DFT results

Within DFT-r2SCAN, tetragonal Pd6CuSn2 (P42/mnm) is found to have an elastic tensor component C11 of 255 GPa, an elastic tensor component C12 of 105 GPa, an elastic tensor component C13 of 138 GPa, an elastic tensor component C33 of 209 GPa, an elastic tensor component C44 of 45.6 GPa and an elastic tensor component C66 of 19.8 GPa.
Within DFT-r2SCAN, perovskite-type GdRh3B is found to have an elastic tensor component C11 of 349 GPa, an elastic tensor component C12 of 113 GPa and an elastic tensor component C44 of 74.0 GPa.
tetragonal Mn3Pd12Sb (P4/mmm) was studied in DFT-r2SCAN, where its elastic tensor component C11 equals 211 GPa, its elastic tensor component C12 equals 138 GPa, its elastic tensor component C13 equals 141 GPa, its elastic tensor component C33 equals 204 GPa, its elastic tensor component C44 equals 80.5 GPa and its elastic tensor component C66 equals 74.7 GPa.
tetragonal Sr2CuO2F2 (I4/mmm) was studied in DFT-r2SCAN, where its elastic tensor component C11 equals 199 GPa, its elastic tensor component C12 equals 63.1 GPa, its elastic tensor component C13 equals 50.6 GPa, its elastic tensor component C33 equals 178 GPa, its elastic tensor component C44 equals 17.1 GPa and its elastic tensor component C66 equals 59.2 GPa.
tetragonal Nd2Mo2O7 (I41/a) was studied in r²SCAN+U, where its elastic tensor component C11 equals 305 GPa, its elastic tensor component C12 equals 136 GPa, its elastic tensor component C13 equals 134 GPa, its elastic tensor component C33 equals 298 GPa, its elastic tensor component C44 equals 88.4 GPa and its elastic tensor component C66 equals 86.5 GPa.
Within DFT-r2SCAN, orthorhombic SrY2CrN4 (Cmcm) is found to have an elastic tensor component C11 of 268 GPa, an elastic tensor component C12 of 70.7 GPa, an elastic tensor component C13 of 74.0 GPa, an elastic tensor component C22 of 248 GPa, an elastic tensor component C23 of 74.1 GPa and an elastic tensor component C33 of 270 GPa.
orthorhombic MgNiP (Pnma) was studied in DFT-r2SCAN, where its elastic tensor component C11 equals 220 GPa, its elastic tensor component C12 equals 61.1 GPa, its elastic tensor component C13 equals 75.2 GPa, its elastic tensor component C22 equals 235 GPa, its elastic tensor component C23 equals 106 GPa and its elastic tensor component C33 equals 219 GPa.
Within r²SCAN+rVV10, triclinic C7H13EuN2O12 (P-1) is found to have an elastic tensor component C45 of -1.4 GPa, an elastic tensor component C46 of -1.2 GPa and an elastic tensor component C56 of 0.2 GPa.